At the linear response in r²SCAN level, Ni2ScSi (#194) shows a λ_ep of 0.28.
At the Boltzmann equation in r²SCAN+rVV10 level, Al3AgAs2Te2 (#115) (temperature: 300) shows a BTE-calculated mean phonon thermal conductivity κ_ph at 300 K using the r²SCAN functional of 2.78 W/(m·K), a smallest principal value of the lattice thermal conductivity tensor at 300 K from r²SCAN with van der Waals interactions of 1.04 W/(m·K), a κ_L,max/κ_L,min (r2SCAN+vdW, 300 K) of 3.5, a r2SCAN+vdW average phonon linewidth-to-frequency ratio at 300 K of 2.1 % and a fraction of the phonon thermal conductivity carried by interband tunneling at 300 K (r2SCAN BTE) of 3.39 %.
According to r²SCAN+DMFT at 600 K with a fixed double counting, Cu2Mn3As3 (#139) (double counting: fixed, bands: r2scan, kelvin: 600) has a relative resistivity variation (assumed scattering rate 1/τ → 0.1/τ) of 5 %, a paramagnetic PF (DMFT, 600 K) of 0.1 μW/(cm K²) and an electronic thermal conductivity κ_e in the paramagnetic state at 600 K from DMFT of 7.1 W/(m·K).
According to r²SCANh, Li3MgGeP3 (Cc) has a volume per atom of 18.2 Å³ per atom.
According to DFT (r2SCAN), Sr3BaOTe3 (#129) has a computed electronic band gap of 1.60 eV.
At the r²SCAN+rVV10 level, ZrScSb2 (#51) shows a total magnetic moment per atom of 0.00 μB per atom.
According to r²SCAN+U, Ti2BeO3 (#189) has an E_f of -2.55 eV atom⁻¹.
According to hybrid DFT (HSE06), Bi3LaBa3 (#161) has a computed minimum direct band gap of 1.02 eV, a ρ of 6.83 g cm⁻³ and a decomposition energy (negative if stable) of -26 meV per atom.